First-principles data

When ZrO2 (space group P42/nmc) (+1% uniaxial strain along [001], other dimensions held) is calculated with PBEsol, the energy relative to the unstrained cell is 0.848 meV/atom and the uniaxial stress, positive in tension is 3.001 GPa. When VTaNb2N4 (space group P3m1) is calculated with PBEsol, the volume is 10.1 Å³/atom. Measurements on ZnTe (F-43m) find a band gap of 2.26 eV (bulk). We ran HSE06@PBE on ZnTe (space group F-43m) and found that its calculated smallest direct gap is 2.234 eV. We ran PET-OMAD-S (machine-learned potential) on MoTiN2 (space group R3m) and found that its elastic constant C11 is 245.2 GPa, its elastic constant C12 is 217.9 GPa, its elastic constant C13 is 188.3 GPa, its elastic constant C33 is 495.0 GPa and its elastic constant C44 is -228.7 GPa. We ran r2SCAN on ordered Mg0.5Zn0.5F2 (space group Cmmm) (remark: doubtful: it includes the strain energy of another functional's geometry) and found that its formation energy is -3.19 eV/atom. We ran PET-OMat-S (machine-learned potential) on W3MoN4 (space group P3m1) (remark: without LO-TO splitting) and found that its highest zone-center phonon is 709 cm-1. We ran PBE on NbWV2O8 (space group P2/m) (+1.5% uniaxial strain along [100], other dimensions held) and found that its magnetic moment is 0.34 μB/atom. We ran SCAN on a two-dimensional (2D) nanosheet of AuCl (-1% biaxial strain in its plane) and found that its calculated band gap is 2.46 eV. When ilmenite-type ZnSnO3 (space group R-3) is calculated with rigid-ion Morse (force field) (remark: without LO-TO splitting), the highest zone-center phonon is 756 cm-1. When a two-dimensional (2D) nanosheet of As2Se3 (+0.8% biaxial strain in its plane) is calculated with PBEsol, the lowest optical phonon at the zone centre (negative if imaginary) is 24.43 cm⁻¹. We ran HSE06@PBE on MgCd3Te4 (space group Cm) (+2.4% biaxial strain in the (010) plane) and found that its calculated band gap is 1.63 eV. When Ni6CuAl (space group P4/mmm) is calculated with PBE, the magnetic moment is 0.27 μB/atom.